compound  system  method  remark  ¹¹⁵In quadrupolar coupling constant C_Q [MHz]
amorphous InGaZnO4 of low density (4.75 g/cm³)  In atom (bonded to 5 O; 3.56 Å from the defect) at interstitial H (charge -1; as H on metal; nearest metals Ga at 1.6 Å, Zn at 2.4 Å, Ga at 3.3 Å, Zn at 3.4 Å and Zn at 3.5 Å)  LAK on r²SCAN geometries  such values missed their lab check, which had only other elements; a learned potential made the glass; usually not the lowest form at this charge  334